Simulation summary

## amorphous Al<sub>2</sub>O<sub>3</sub> on an amorphous SiO<sub>2</sub> substrate, Al atom (bonded to 3 O at 1.79 to 1.89 Å and 1 Al at 2.73 Å; 1.5 Å from the defect's centre; 2.1 Å into the amorphous Al2O3 from the interface) at an O vacancy (charge 0; 2.6 Å into the amorphous Al2O3 from the interface) in a stack
HSE06 results
remark: one small model of the interface
IAO atomic charge of aluminum in the electronic ground state: 0.89 e